Computed values

Crystal; Functional; Remark; Result
CH3OH adsorbed on Ru(10-15); rev-vdW-DF2; -; "ΔE_ZPE,ads 0.04 eV; Bader charge on the adsorbate (net) 0.02 e; adsorbate-induced work function change, one adsorbate per 1.35 nm² -0.41 eV; highest harmonic wavenumber of the adsorbate 3299 cm^-1"
MoI4 on Mo(321); rev-vdW-DF2; some starts fell apart, so it may be short-lived; "ΔE_ZPE,ads 0.01 eV; Bader charge on the adsorbate (net) -1.16 e; adsorbate-induced work function change, one adsorbate per 1.11 nm² -0.21 eV; highest harmonic wavenumber of the adsorbate 177 cm^-1"
c-CH2CH2CH2CH2CH2CH2CH2CH2/Ir(111); rev-vdW-DF2; -; "ΔE_ZPE,ads -0.08 eV; Bader charge on the adsorbate (net) 0.08 e; adsorbate-induced work function change, one adsorbate per 1.03 nm² -0.90 eV; highest harmonic wavenumber of the adsorbate 2974 cm^-1"
CHCCHCCF2 adsorbed on the Al-terminated θ-CuAl2(001) surface; rev-vdW-DF2; -; "ΔE_ZPE,ads 0.04 eV; Bader charge on the adsorbate (net) -2.76 e; adsorbate-induced work function change, one adsorbate per 1.46 nm² 0.36 eV; highest harmonic wavenumber of the adsorbate 2946 cm^-1"
CO2* on Al/Sc-terminated Al3Sc(111); rev-vdW-DF2; -; "ΔE_ZPE,ads -0.01 eV; Bader charge on the adsorbate (net) -2.17 e; adsorbate-induced work function change, one adsorbate per 1.16 nm² 0.09 eV; highest harmonic wavenumber of the adsorbate 1086 cm^-1"
AlH3(N(CH3)3) adsorbed on Al/Co-terminated CoAl(110); rev-vdW-DF2; -; "ΔE_ZPE,ads 0.03 eV; Bader charge on the adsorbate (net) 0.44 e; adsorbate-induced work function change, one adsorbate per 0.91 nm² -1.69 eV; highest harmonic wavenumber of the adsorbate 3044 cm^-1"
SiCl3CH3* on Co/Si-terminated CoSi(100); rev-vdW-DF2; an adsorbed state has a lower form, perhaps behind a barrier; "ΔE_ZPE,ads 0.02 eV; Bader charge on the adsorbate (net) -0.01 e; adsorbate-induced work function change, one adsorbate per 1.17 nm² -0.37 eV; highest harmonic wavenumber of the adsorbate 3031 cm^-1"
AlBr surface species on an Al3Ta(110) slab with aluminum termination; rev-vdW-DF2; "the surface itself rearranges; some starts fell apart, so it may be short-lived"; "ΔE_ZPE,ads 0.04 eV; adsorbate-induced work function change, one adsorbate per 1.4 nm² 0.23 eV; highest harmonic wavenumber of the adsorbate 387 cm^-1"
BH2F on W(110); rev-vdW-DF2; -; "ΔE_ZPE,ads 0.01 eV; Bader charge on the adsorbate (net) -0.70 e; adsorbate-induced work function change, one adsorbate per 1.14 nm² 0.10 eV; highest harmonic wavenumber of the adsorbate 1600 cm^-1"
CH3N(CH3)CH2CHNCH3* on Ni/Si-terminated NiSi(111); rev-vdW-DF2; -; "ΔE_ZPE,ads 0.09 eV; Bader charge on the adsorbate (net) -1.28 e; adsorbate-induced work function change, one adsorbate per 1.16 nm² -1.30 eV; highest harmonic wavenumber of the adsorbate 3049 cm^-1"